[PET-OMat-S (machine-learned potential)] Nb₃S₄ in #176, Zr on the Nb site, 1 in 12: substitution energy = -0.98 eV
[HSE06] B2 YbZn, Au on the Zn site, 1 in 16: substitution energy = -1.06 eV
[HSE06] Cd₂Hg₃Te₈Zn₃ in #81, Ga on the Zn site (site 2 of 2), 1 in 6 (remark: doubtful: it includes the strain energy of another functional's geometry): substitution energy = 1.28 eV
[r2SCAN] Ba5In2Sn in Fmmm, Ga substituting for Sn, 1 in 4: substitution energy = 1.40 eV
[r2SCAN] IrTaZn₂ in #216, Ni on the Zn site (next to 4 Ir and 4 Zn), 1 in 16: substitution energy = 0.96 eV
[r2SCAN] Co₂GaZr₅ in #140, Cd on the Ga site, 1 in 4: substitution energy = 1.39 eV
[LDA] PdPt₅Se₁₂ in #12, As on the Se site (site 4 of 4), 1 in 24 (remark: doubtful: it includes the strain energy of another functional's geometry): substitution energy = 0.19 eV
[r2SCAN] NiPdSr₆ in #163, Pt on the Pd site, 1 in 4: substitution energy = -0.92 eV